Simulation summary

compound & symmetry & system & theory & remark & static dielectric constant κ & measured \\
\hline
Sr2ZnCdO2S2 & Cm & - & DFT-r2SCAN & - & 10.0 & - \\
Sr3Ca3SnS8 & R-3m & +1.5% uniaxial strain along [11-20] & DFT-r2SCAN & - & 10.3 & - \\
TeO3 & R-3c & - & DFT-r2SCAN & - & 12.6 & - \\
Ba3MoO6 & C2/m & - & r²SCAN+D3(BJ) & - & 34.9 & - \\
tin sesquioxide & P2$_{1}$/c, no. 14 & (001) biaxial strain, ε = -2.25% & DFT-PBEsol & - & 21.0 & - \\
Y$_{4}$Se$_{5}$S & P$\bar{1}$, no. 2 & - & DFT-PBEsol & - & 18.8 & - \\
cadmium silicon phosphide & I$\bar{4}$2d, no. 122 & (100) biaxial strain, ε = +2% & DFT-r2SCAN & - & 12.4 & - \\
CsNaSn$_{2}$Cl$_{6}$ & R3, no. 146 & - & DFT-PBEsol & - & 21.0 & - \\
Ca2SnGeAs4 & I-4 & - & DFT-PBEsol & doubtful & 26.7 & - \\
silver aluminum sulfide & P$\bar{4}$m2, no. 115 & under 0.5 GPa pressure & r²SCAN+D3(BJ)-ATM & - & 7.5 & - \\
AlN & Fm-3m & -3.6% biaxial strain in the (001) plane, other dimensions held & AM05 & - & 15.1 & unstrained AlN (phase not stated): static permittivity 8.5 (ceramic, solid-phase sintered) \\
La$_{2}$YScO$_{8}$ & Cm, no. 8 & - & DFT-PBEsol & - & 17.6 & - \\
KRbMg$_{3}$GeP$_{4}$ & P2, no. 3 & - & DFT-r2SCAN & - & 12.5 & - \\
LiTiRhPb & F-43m & +0.5% uniaxial strain along [001] & DFT-PBEsol & - & 36.0 & - \\
Sr$_{2}$ScO$_{3}$Cl & P4/nmm, no. 129 & -3% [110] uniaxial strain & DFT-r2SCAN & - & 21.4 & - \\
orthorhombic bismuth metasilicate & Cmc2$_{1}$, no. 36 & - & DFT-r2SCAN & - & 34.6 & static permittivity 30 (orthorhombic) \\
La$_{4}$O$_{4}$TeS & Cmmm, no. 65 & - & DFT-r2SCAN & - & 39.3 & - \\
pyrite-type SiN$_{2}$ & - & -1% [111] uniaxial strain & r²SCAN+D3(BJ) & - & 10.4 & - \\
AgCd2AlTe4 & I-42m & at 1.5 GPa & DFT-PBEsol & doubtful & 11.2 & - \\
aluminum niobate & P2/c, no. 13 & (100) biaxial strain, ε = +1% & DFT-r2SCAN & - & 23.3 & unstrained AlNbO4 (C2/m): static permittivity 12 (ceramic, microwave frequency) \\
Sc2S3 & C2/m & - & DFT-r2SCAN & - & 18.5 & - \\
Be3ZnSe4 & P-43m & at 10 GPa & DFT-r2SCAN & - & 7.5 & - \\
Rb$_{2}$CdF$_{2}$Br$_{2}$ & I4/mmm, no. 139 & - & DFT-r2SCAN & - & 6.4 & - \\
LaAsS2 & Cm & - & DFT-PBEsol & doubtful & 16.0 & - \\